Crystal  Symmetry  Case  Method  Remark  Result
CNH$_{2}$* → CNH* + H* on the Si-terminated (10$\bar{1}$1) surface of hexagonal MoSi$_{2}$  -  -  harmonic transition-state theory on r2SCAN+rVV10//rev-vdW-DF2  the same calculation in rev-vdW-DF2 missed its lab check on barriers; the barrier may be too low, as DFT didn't follow the whole path  200 °C forward rate constant, log10(k/s⁻¹) 2.5; 300 °C forward rate constant, log10(k/s⁻¹) 4.3; 400 °C forward rate constant, log10(k/s⁻¹) 5.5; lg(k$_{rev}$/s⁻¹) at 300 °C, site-normalised, unit coverages 0.2
the gas-phase reaction AlF3(OMe2) → AlF3 + Me2O  -  -  ωB97M(2)//PBE0-D3(BJ)  this method missed its lab check  enthalpy of bond dissociation at 298 K 146.9 kJ/mol
amorphous form of Ga$_{2}$O$_{3}$  -  O atom (bonded to 3 Ga at 1.95 to 2.06 Å), no defects, quench #3  r2SCAN with semicore states  such values missed their lab check; a learned potential made the glass  C_Q(¹⁷O) 3.76 MHz
Ni2TaGa  Fm-3m  r2SCAN structure  r2SCAN+SOC + Boltzmann transport with a constant relaxation time  the same calculation in r2SCAN missed its lab check on Hall coefficients for a constant mean free path; the lattice has imaginary phonons at 295 K in one or more functionals  ordinary R$_{H}$ at 295 K (low-field limit, negative if electron-like) 1.57 ×10⁻¹⁰ m³/C
acetic acid adsorbed on hydroxylated wurtzite ZnO(0001), with 5.6 bridging OH per nm²  -  undissociated, 0.92 molecules/nm²  rev-vdW-DF2//r2SCAN+rVV10  not checked against measurements; the slab has an unscreened polarization field; at best metastable, as a reacted form is lower in r2SCAN+rVV10; a bond of the surface opens  adsorption energy (negative if bound) -1.13 eV
gas-phase reaction AsMe2(tBu) → AsMe2 + tBu  -  -  CCSD(T)//PBE0-D3(BJ)  -  enthalpy of bond dissociation at 298 K 249.7 kJ/mol
wurtzite GaN  P63mc  interstitial Ga, charge +2, spin 1/2, about C3v symmetry  PBEsol on HSE06 geometries  -  net spin magnetization summed over all Ga sites 0.44 electrons; net spin magnetization summed over all N sites 0.56 electrons
m-HfO$_{2}$  -  tin–vacancy defect pair (Sn$_{Hf}$–v$_{O}$), charge +1, spin 1/2, on the O site with 3 Hf at a mean 2.08 Å, about C1 symmetry, nucleus: O with 3 Hf at 2.06 to 2.09 Å, 3.54 Å from the atom with the most spin  r2SCAN on HSE06 geometries  this charge is never the stable one; the sign means little, as η is near 1  ¹⁷O C$_{Q}$ 0.90 MHz
clean TiN(100) surface with an adsorbed Sb_5 cluster  -  best structure from the search, no reaction with the substrate  PBEsol  the same calculation in r2SCAN+rVV10 missed its lab check  binding energy per atom relative to isolated adatoms (positive = bound) 0.20 eV; energy cost of splitting off one atom as an isolated adatom 0.07 eV; cluster binding energy per atom with respect to atoms in vacuum (> 0 if bound) 3.01 eV; E$_{frag}$ (3 + 2 atoms, fragments adsorbed) 0.92 eV
Li and Ta co-doped wurtzite AlN (8.33% and 8.33% of cation sites, respectively)  -  cell and ions relaxed to zero stress, single Al$_{40}$Li$_{4}$Ta$_{4}$N$_{48}$ SQS cell  r²SCAN  not checked against measurements  a-axis lattice constant 3.167 Å; lattice constant c 4.961 Å
amorphous Si$_{3}$N$_{4}$ surface with 4.3 NH$_{2}$ nm⁻² and 4.3 NH nm⁻²  -  reaction [C5H7O2]* + HfCl4 → Cl* + [C5H7O2]HfCl3 at a full inhibitor layer of acetylacetone (enol) (bound by Hacac + NH2* → C5H7O2* + NH3; 3.4 per nm²), less one molecule per cell,, A = 1.16 nm² per cell  r2SCAN+rVV10  an unconfirmed saddle; one patch of a glass that a learned potential made; the slab has a lower form  reacting Hf–O bond distance at the saddle point 2.19 Å; reacting Cl–Si bond distance at the saddle point 2.62 Å; reacting Hf–Cl bond distance at the saddle point 2.54 Å; reacting O–Si bond distance at the saddle point 2.20 Å
a-In–Ga–Zn–O with cation ratio In:Ga:Zn = 10:1:1  -  In atom (neighbours O at 2.00, 2.10, 2.12 and 2.21 Å; H at 1.96 Å; nearest metal In at 3.05 Å; 1.96 Å from the defect) at an O vacancy holding one H (charge +1; as H on metal; the missing O was bonded to 4 In; nearest metals In at 2.2 Å, In at 2.2 Å, In at 2.3 Å, In at 2.3 Å and In at 3.4 Å)  HSE06 on r2SCAN geometries  such values missed their lab check, which had only other elements; a learned potential made the glass  ¹¹⁵In quadrupolar coupling constant C_Q 223 MHz; electric field gradient asymmetry parameter 0.67
gas-phase reaction MgEtCl → MgCl + Et  -  -  ωB97M(2)//PBE0-D3(BJ)  not checked against measurements  enthalpy of bond dissociation at 298 K 231.4 kJ/mol
Be-alloyed rock-salt MgO containing 2 Be in place of Mg per 16 formula units  -  solid solution modeled by a single SQS, zero applied stress, Cm space group, a ≤ b ≤ c in pseudocubic notation  r2SCAN+rVV10  this method missed its lab check  frequency of the soft mode polarized along a 460 cm-1; soft TO mode frequency for E ∥ b 460 cm-1; soft-mode frequency along the c axis 409 cm-1; relative weight of the soft mode in the phonon part of the permittivity (E ∥ a) 0.13; ratio of the soft-mode dielectric strength to the ionic permittivity along b 0.13; ratio of the soft-mode dielectric strength to the ionic permittivity along c 0.38
the reaction WF6* + SiCl3* → WF5* + SiCl3F* on Si-terminated tetragonal WSi2(112)  -  -  rev-vdW-DF2  a much lower path may exist; further bonds break past the saddle  d$_{TS}$(W-F), breaking bond 1.91 Å; r(F···Si) of the newly forming bond in the transition structure 3.21 Å; ν$_{imag}$ of the transition state (magnitude, slab frozen) 39 cm-1; net Bader charge of the adsorbate at the transition state -0.87 e; zero-point energy correction to the forward activation energy 0.01 eV
(110)-oriented TiO$_{2}$/HfO$_{2}$ superlattice in the rutile structure  -  2 + 2 cation planes per period, relaxed to zero stress, P$\bar{1}$, axes of the ideal rutile cell chosen so that a ≤ b  PBEsol  the same calculation in r2SCAN+rVV10 missed its lab check; undoped rutile TiO2 comes out much too soft  frequency of the soft mode polarized along a 168 cm-1; soft TO mode frequency for E ∥ b 161 cm-1; soft-mode frequency along the c axis 73 cm-1; relative weight of the soft mode in the phonon part of the permittivity (E ∥ a) 0.13; ratio of the soft-mode dielectric strength to the ionic permittivity along b 0.10; ratio of the soft-mode dielectric strength to the ionic permittivity along c 0.28
t-phase (P42/nmc) ZrO$_{2}$ with Gd and Ga dopants on 6.25% and 6.25% of the cation sites and compensating vacancies on 3.12% of the O sublattice  -  cell and ions relaxed to zero stress, single Zr$_{28}$Gd$_{2}$Ga$_{2}$O$_{62}$ SQS cell  r2SCAN+rVV10  this method missed its lab check  average clamped static dielectric constant 31.0; lowest principal static κ at fixed strain 27.8; intermediate principal value of the clamped static dielectric tensor 29.2; largest eigenvalue of the static dielectric tensor at fixed strain 36.0
CSi  F$\bar{4}$3m  Si on C's site at the Si core of the Lomer edge dislocation, Burgers vector 1/2⟨110⟩, line along ⟨110⟩, glide plane (001), core structure: 5/7 ring, one defect per 12.3 Å of line  HSE06 on r2SCAN geometries  not checked against measurements; the crystal between the cell's cores is strongly sheared  equilibrium charge state q at the dislocation core for E$_{F}$ = E$_{VBM}$ + E$_{g}$/2 0.00 e; most stable charge state in the bulk with the Fermi level at mid-gap 0.00 e; (+1/0) transition level above the bulk valence band maximum for the defect at the dislocation core 0.68 eV; +1/0 charge-state transition energy in the bulk crystal, away from the dislocation, referenced to the bulk valence band edge 0.32 eV
SiClN(C(CH3)(NCH3))(CH3) adsorbed on Si-terminated NiSi2(111)  -  -  rev-vdW-DF2  this method missed its lab check  formation energy referenced to gas-phase CH$_{4}$, NH$_{3}$, SiH$_{4}$, HCl and H$_{2}$ 2.01 eV
gas-phase reaction e + TiOCl$_{2}$ → TiCl$_{2}$ + O⁺ + 2e  -  -  ωB97M-V//ωB97X-D3(BJ)  not checked against measurements  0 K thermochemical threshold energy 20.06 eV
Al$_{2}$Pt$_{3}$Sr  P6/mmm  r2SCAN-relaxed structure  r2SCAN+SOC + Boltzmann transport with a constant mean free path  the same calculation in r2SCAN missed its lab check; so anisotropic that a polycrystal's value can lie far from the mean  ordinary low-field Hall coefficient R$_{H}$ for B ∥ a at 295 K (negative for electrons) 2.81 ×10⁻¹⁰ m³/C; initial slope dρ_H/dB of the ordinary Hall resistivity at 295 K for B ∥ c (negative if electron-like) -13.1 ×10⁻¹⁰ m³/C; 295 K ordinary Hall coeff. (low field, avg. over directions, − for electrons, + for holes) -2.50 ×10⁻¹⁰ m³/C
NF$_{3}$ on 2×1-reconstructed Si$_{0.5}$Ge$_{0.5}$(100) with both atoms of each dimer capped by one H  -  undissociated, 0.82 molecules/nm²  rev-vdW-DF2//r2SCAN+rVV10  not checked against measurements; one random arrangement of the alloy; at best metastable, as a reacted form is lower in r2SCAN+rVV10  adsorption energy (negative if bound) -0.14 eV
HfN  Fm-3m  O trapped at a vacancy of Hf, O next to 3 Hf and 4 N, including the vacancy's formation, O taken from H2O with release of H2, removed Hf referred to the pure element  PBEsol on rescaled r2SCAN geometries  not checked against measurements; a site further from the vacancy may bind it more  E$_{sol}$ (no ZPE) 4.32 eV; E$_{sol}$ incl. r2SCAN ZPE 4.13 eV
amorphous InZnO_x (In/Zn = 5/1)  -  O atom (bonded to 3 In; 2.45 Å from the defect) at an O vacancy (charge 0; the missing O was bonded to 4 In; nearest metals In at 1.8 Å, In at 2.0 Å, In at 2.8 Å, In at 2.8 Å and In at 3.7 Å)  LAK on r2SCAN geometries  such values missed their lab check; a learned potential made the glass; the structure isn't a minimum in HSE06; it may ionize in a larger cell; includes a lasting rearrangement of the glass  C_Q(¹⁷O) 3.82 MHz
the FeB-type TiSi(010) / 7.7 F atoms per nm² / FeB-type TiSi(010) junction  -  listed from the bottom up, close-packed rows parallel  PBEsol  the same calculation in r2SCAN missed its lab check; an idealized interface  work of separation along the weakest cleavage plane 1.52 J/m²
SiH$_{3}$F* → SiH$_{3}$* + F* on Ir(111)  -  -  r2SCAN+rVV10//rev-vdW-DF2  the same calculation in rev-vdW-DF2 missed its lab check; it probably has a faster way to split; only an estimate, as no saddle converged; a reactant or product has no intact minimum  E$_{TS}$ − E(gas-phase reactant) -0.33 eV
wurtzite AlN  -  missing aluminum atom, charge 0, spin 3/2, about C3v symmetry, nucleus: Al with 4 N at 1.89 to 1.91 Å, 5.94 Å from the atom with the most spin  DD-PBE0 on HSE06 geometries  the isotropic part lacks core polarization  isotropic component of the aluminum-27 hyperfine interaction 1.02 MHz; ²⁷Al dipolar hyperfine coupling b (A$_{∥}$ = a$_{iso}$ + 2b) 0.13 MHz
single I-for-Al substitution in the terminating Al plane of Al$_{3}$Ti(110)  -  I moves off-site on relaxation  r2SCAN+rVV10 on rescaled rev-vdW-DF2 geometries  the same calculation in rev-vdW-DF2 missed its lab check on pure metals  formation energy of substitutional I on the Al site relative to HI(g) − 1/2 H$_{2}$(g) and Al(s) -0.56 eV; seg. energy (ref. like site at depth 5.4 Å, negative favors this site) -2.64 eV
amorphous Ta$_{2}$O$_{5}$ surface bearing 4.7 OH groups per nm²  -  reaction C4H9S* → C4H8 + S* + H* at a full inhibitor layer of butanethiol (bound by BuSH + OH* → C4H9S* + H2O; 3.1 per nm²), A = 1.27 nm² per cell  r2SCAN+rVV10  one patch of a glass that a learned potential made; the slab has a lower form  length of the H-O bond created by the reaction, measured in the product 0.97 Å
amorphous InGaZnO$_{4}$ network  -  reaction Ga-O + H2 → Ga-H + H-O of one molecule with one Ga-O bond, for one 2.01 Å bond taken as typical, with O (coordinated to 2 Ga and 2 Zn, at 89°, 106° and 126° to the bond) displaced from the attacked Ga (5-fold coordinated by O)  r2SCAN on r2SCAN+rVV10 geometries  not checked against measurements; a learned potential made the glass; other bonds change too; the search is unsure in glasses with a metal  reactant complex energy with respect to the isolated molecule and the empty glass 1.92 eV
interstitial H near the interface of amorphous Al2O3 on β-Ga2O3(-201)  -  0.0 Å into the β-Ga2O3 from interface 2, bonded to 1 O at charge +1, bonded to 1 Ga at charge -1  TASK  one site in one model; shallow levels aren't counted; its depth differs with its charge  stable charge with the Fermi level at the VBM of β-Ga2O3 1 e; stable charge with the Fermi level at the CBM of β-Ga2O3 -1 e
bare tungsten(110)  -  reaction SiH2I2 → SiH2I* + I* at a full inhibitor layer of butanethiol (bound by BuSH → C4H9* + S* + ½ H2; 2.7 per nm²), cell footprint 1.48 nm², gas pressure set to 10 Pa  transition-state theory on optB88-vdW//r2SCAN+rVV10  not checked against measurements; from a constrained structure, not a true saddle; the inhibitors move aside, over an unknown barrier; the top may be a constrained point on the way into the layer; with estimated vibrations  Arrhenius activation energy at 400 °C, relative to the adsorbed state 1.16 eV; log10 of the first-order rate constant for reaction of the adsorbed species, in s⁻¹, at 400 °C 3.5; decadic logarithm of the reaction probability per incident molecule at 400 °C -9.1